According to r2SCAN+rVV10 shifted to the HSE06 gap, orthorhombic Ba5SnBi2 (space group Pnma, #62) has a refractive index at 589 nm for light polarized along a of 3.45, a refractive index nb at 589 nm of 3.23 and a refractive index at 589 nm for light polarized along c of 2.83.
According to r2SCAN+rVV10 shifted to the HSE06 gap, C24H30N4NiO2 (space group P-1) has a refractive index n at 25° from [010] (λ = 589 nm) of 1.73, a real part of the refractive index at 589 nm with the electric field 11° off the a axis of 1.78 and a principal refractive index at 589 nm (axis inclined 29° to c) of 1.96.
According to r2SCAN+rVV10 shifted to the HSE06 gap, monoclinic C13H12N4O (space group P21, #4) has a real part of the refractive index at 589 nm with the electric field 24° off the a axis of 1.68, a refractive index nb at 589 nm of 1.86 and a principal refractive index at 589 nm (axis inclined 27° to c) of 1.89.
At the r2SCAN shifted to the HSE06 gap level, LaWO4Br (space group C2/m) shows a refractive index nb at 589 nm of 1.86, a principal refractive index at 589 nm (axis inclined 3° to c) of 1.97 and an index of refraction at 589 nm approximately perpendicular to the bc-plane of 2.00.
At the r2SCAN+U shifted to the HSE06 gap level, GdVO3 (space group Pnma) shows a refractive index at 589 nm for light polarized along a of 2.36, a refractive index nb at 589 nm of 2.27 and a refractive index at 589 nm for light polarized along c of 2.40.
At the r2SCAN shifted to the HSE06 gap level, orthorhombic YMoN3 (space group Cmcm, #63) shows a refractive index at 589 nm for light polarized along a of 3.46, a refractive index nb at 589 nm of 2.92 and a refractive index at 589 nm for light polarized along c of 3.34.
According to r2SCAN shifted to the HSE06 gap, orthorhombic Ag2GeSiS4 (space group Pmn21, #31) has a refractive index at 589 nm for light polarized along a of 3.20, a refractive index nb at 589 nm of 2.59 and a refractive index at 589 nm for light polarized along c of 2.73.
At the r2SCAN shifted to the HSE06 gap level, Ba2CaIn2O6 (space group I4/mmm) shows a refractive index at 589 nm (E ⊥ c) of 2.04 and a refractive index at 589 nm for light polarized along c of 2.01.
At the r2SCAN+U shifted to the HSE06 gap level, monoclinic NaCrW2O8 (space group P2/c, #13) shows a refractive index nb at 589 nm of 2.17, a real part of the refractive index at 589 nm with the electric field 19° off the a axis of 2.22 and a principal refractive index at 589 nm (axis inclined 19° to c) of 2.24.
At the r2SCAN+rVV10 shifted to the HSE06 gap level, K2LiPaS4 (space group P2/m) shows a principal refractive index at 589 nm (axis inclined 46° to c) of 2.14, a refractive index nb at 589 nm of 2.35 and a real part of the refractive index at 589 nm with the electric field 28° off the a axis of 2.42.
According to r2SCAN shifted to the HSE06 gap, orthorhombic Hf2MoO4(PO4)2 (space group Pbcn, #60) has a refractive index at 589 nm for light polarized along a of 1.77, a refractive index nb at 589 nm of 1.79 and a refractive index at 589 nm for light polarized along c of 1.79.
According to r2SCAN shifted to the HSE06 gap, monoclinic Rb3Sc2CrS6 (space group C2/m, #12) has a n(589 nm, E ⊥ ab) of 2.34, a refractive index nb at 589 nm of 2.58 and a refractive index at 589 nm for light polarized along a of 2.59.